Computed values

| formula | symmetry | method | remark | formation energy [eV per atom] |
|---|---|---|---|---|
| Ca<sub>2</sub>AgAu | Amm2 | PBEsol | - | -0.54 |
| ZnCd3As4O14 | C2 | PBEsol | - | -1.30 |
| V<sub>8</sub>NiPd<sub>2</sub>Pt | C2/m | vdW-DF-cx | doubtful: it includes the strain energy of another functional's geometry | -0.20 |
| NbWS<sub>4</sub> | Amm2 | r2SCAN+D3(BJ) | - | -1.12 |
| ScBiO<sub>4</sub> | Cmmm | PBEsol | - | -2.02 |
| YNi<sub>4</sub>Sn | Cmmm | optB88-vdW | doubtful: it includes the strain energy of another functional's geometry | -0.41 |
| Ag2Al2S3O | Pc | MACE-MPA-0 (machine-learned potential) | - | -1.07 |
| W<sub>5</sub>Mo<sub>3</sub> | Pm | PBEsol | - | 0.10 |
| W2MoSnC4 | P3m1 | AM05 | - | 0.57 |
| GaAl3N3P | Amm2 | PBEsol | - | -0.85 |
| Ca<sub>3</sub>AlO<sub>4</sub>F | I4/mcm | PBEsol | - | -3.18 |
| Sc6AlN7 | Immm | MACE-MPA-0 (machine-learned potential) | - | -1.81 |